According to r²SCAN+rVV10, one monolayer of Sn₂SeTe in the SnS structure type, oriented with Sn,Se above and Sn,Te below (with no polar displacement, on its own relaxed lattice) (remark: not checked against measurements) has a total energy with respect to the polar structure of 55.07 meV per 4-atom cell.
At the DD-PBE0 on HSE06 geometries level, a zirconium vacancy in zircon (ZrSiO₄) (charge -1, spin 1/2, about C1 symmetry, nucleus: Si with 4 O at 1.63 Å, 3.47 Å from the atom with the most spin) (remark: this charge is never the stable one; the state is in doubt) shows a N↑ − N↓ in the atom's Voronoi cell of 0.000 electrons.
At the HSE06 level, a Si dangling bond (backed by two Ge and one O) near the interface of HfO2/SiO2 on Si0.75Ge0.25(001) strained to Si (0.4 Å into the Si0.75Ge0.25 from interface 4, the lower (001) face of Si0.75Ge0.25 against SiO2, total charge 0, reaction: Si-F → bare Si + F in a nearby bond) (remark: one path at one site in one model; the bonds that change differ from those named; not checked against measurements) shows a ΔE‡ (forward) of 2.58 eV, a reverse barrier of 0.67 eV and an energy change of the reaction (products minus reactants) of 1.90 eV.
According to optB88-vdW//rev-vdW-DF2, the reaction CC(O)CO* → CC(C)O* + O* on Ir(100) (remark: the same calculation in rev-vdW-DF2 missed its lab check) has an activation barrier relative to the adsorbed reactant of 1.20 eV.
At the r²SCAN+rVV10 level, a loss peak (mostly the O-H stretch of weakly hydrogen-bonded OH bonded to Si; the higher in wavenumber of 2 such) in the infrared difference spectrum (after less before, reacting groups only, field normal to the surface, 20 cm-1 line width) of the step O-H* + Si(nPr)(OMe)3 → O-Si(OMe)3* + C3H8 on (101)-oriented alpha-cristobalite SiO₂ with 4.9 Q3 Si-OH surface sites per nm² (cell area 1.6 nm²) (remark: such values missed their lab check in r2SCAN+rVV10; the product may have lower forms) shows a harmonic frequency ω of 3773 1/cm.
At the LAK on r²SCAN geometries level, a Ga atom (bonded to 5 O; 3.96 Å from the defect) at interstitial H (charge -1; as a hydroxyl; nearest metals Ga at 2.3 Å, Ga at 2.3 Å, Ga at 2.4 Å, Ga at 2.5 Å and Ga at 2.9 Å) in Ga₂O₃ (amorphous) (remark: such values missed their lab check; a learned potential made the glass; metals trap two of the electrons; includes a lasting rearrangement of the glass) shows a ⁷¹Ga quadrupole coupling constant (C_Q) of -23.4 MHz.
At the B3LYP-D4/C-PCM level, the transition state in the aqueous cleavage of the Ge-O bond of GeH(SiH3)2-OH (a cluster model of SiGe) by H2O2 (keeping its O-O bond) (3 further explicit waters, etchant at 1 mol/L, direct path with no adduct; at this point: Ge-O forms, Ge-O breaks and 4 H transfers) shows a r(Ge–O_leaving) of 1.987 Å, a magnitude of the imaginary frequency ν‡ of 259 1/cm, a germanium–oxygen separation along the forming bond of 2.198 Å and an angle between the incoming and leaving groups at the reaction center of 169 degrees.
At the HSE06 at r²SCAN's lattice level, the hydrogen-tungsten pair (Hᵢ–W_Hf) in monoclinic hafnium oxide (charge 0, C1 symmetry, local vibrational mode: the 3rd highest of 3, a bend or wag of H across its bond to W) shows a harmonic frequency ω of 1070 1/cm.
At the r2SCAN level, a Ga atom (bonded to 4 O; 3.91 Å from the defect) at interstitial H (charge -1; as a hydroxyl; nearest metals Ga at 2.4 Å, Ga at 2.4 Å, In at 3.0 Å, In at 3.0 Å and Zn at 3.3 Å) in amorphous In-Ga-Zn oxide (In:Ga:Zn = 3:1:1) (remark: not checked against measurements; a learned potential made the glass; metals trap two of the electrons, and in HSE06 such forms are almost never as stable as charge +1; includes a lasting rearrangement of the glass; without the cell's charged background, about 0.2 eV higher per unit of positive charge; with the core hole its sign may differ) shows an initial-state Ga 1s core-level shift (CLS) from the mean Ga binding energy in the defect-free film of -0.34 eV and an initial-state chemical shift of the Ga 1s XPS binding energy from the same atom's defect-free value of -0.16 eV.
At the optB88-vdW//rev-vdW-DF2 level, the reaction Ti(N(CH3)2)2Cl2* → Ti(N(CH3)2)2Cl* + Cl* on Al-terminated Al3Ti(110) precovered with 7.1 CH3 per nm² (surface cell area 1.4 nm²) (remark: the same calculation in rev-vdW-DF2 missed its lab check on clean surfaces' barriers; an adsorbed state may be short-lived; the layer has a lower arrangement that the search missed; the layer rearranges into a higher form than its reference, and a lower one may exist; the search may have missed a lower arrangement of the layer; the layer is metastable; only an estimate, as no saddle converged) shows an activation barrier relative to the adsorbed reactant of 0.76 eV.
According to HISS, H interstitial near the Si₃N₄–Si(111) interface (depth 3.1 Å in amorphous Si₃N₄ measured from interface 2, 2 Si bonds in the +1 charge state, 1 Si bonds in the -1 charge state, EF at VBM(Si), chemical potential from isolated H₂) (remark: one site in one model; its depth differs with its charge; not checked against measurements) has an E_f (q = -1) of 0.27 eV.
According to r²SCAN on HSE06 geometries, a substitutional lanthanum impurity at the hafnium site in hafnium silicate (I4₁/amd, tetragonal) (charge +1, spin 1, about C1 symmetry, nucleus: O with 1 Si at 1.60 Å, 1 Hf at 2.12 Å and 1 La at 2.44 Å, 2.41 Å from the atom with the most spin) (remark: the defect's images may have set the spin's place; in a test radical the isotropic part was over 25% off the all-electron value) has a ¹⁷O isotropic hyperfine coupling constant of -5.41 MHz and a uniaxial hyperfine constant b of the oxygen-17 nucleus (A∥ = a + 2b) of -9.39 MHz.
At the ωB97X-D3(BJ) level, the reactant complex of the gas-phase protolysis Ta(CH3)2(OH)Cl2 + H2O → Ta(CH3)(OH)2Cl2 + CH4 (singlet) shows a H-C internuclear distance for the bond formed in going from reactants to products of 3.06 Å and a MBO(H–C) for the bond formed during the reaction of 0.00.
At the r2SCAN level, an aluminum dangling bond with three N neighbours plus an added O atom, near the interface of Si₃N₄ grown on the polar faces of Al₀.₂₅Ga₀.₇₅N (within Al₀.₂₅Ga₀.₇₅N at 0.7 Å from interface 1, formed by Si₃N₄ and the metal-polar (0001) surface of Al₀.₂₅Ga₀.₇₅N) (remark: one site in one model; the site was built around H, so may be tight; a lower structure may be missing; the passivant also bonds to other atoms; the defect moves or rebonds away from this site; not checked against measurements) shows a passivation reaction energy relative to O₂ molecules, with the Fermi level at Al₀.₂₅Ga₀.₇₅N midgap (negative if exothermic) of -5.21 eV and a passivation reaction energy (negative if exothermic) from H2O, releasing H2 (Fermi level at mid-gap of Al0.25Ga0.75N) of -2.72 eV.
At the r²SCAN ΔSCF on HSE06 geometries level, a Ga atom (bonded to 3 O at 1.79 to 1.83 Å and 1 F at 1.93 Å; bonded to the added F; 0.6 Å into the amorphous InGaZnO4 from the interface) at an O vacancy with added 2 F (charge 0; 2.4 Å into the amorphous Al2O3 from the interface) in a stack of amorphous Al₂O₃/amorphous InGaZnO₄ heterostructure (remark: atoms' shifts narrowly missed their lab check; one small model of the interface) shows a Ga 2p core-level shift with respect to the mean binding energy in the interior of a-InGaZnO₄ without the defect of 0.30 eV.
At the DD-PBE0 on HSE06 geometries level, the nitrogen-aluminum pair (N_O–Al_Mg) in rock salt magnesium oxide (+1 charge state, S = 1/2, near-C2v symmetry) shows a total spin population on the Al atoms of -0.01 electrons, a total spin population on the Mg atoms of 0.06 electrons, a total spin population on the N atoms of 0.80 electrons and a total spin population on the O atoms of 0.14 electrons.